At the r2SCAN+rVV10 level, a neutral N atom on Si's site in hydrogen-covered Si(001) (2×1 reconstruction, lateral strain −3.0%) (lateral cell size 2.22 nm²) (remark: includes a rearrangement of the surface; the dopant has lost some of that site's bonds) shows a mean length of the N atom's bonds to the host (in the second atomic layer) of 1.80 Å.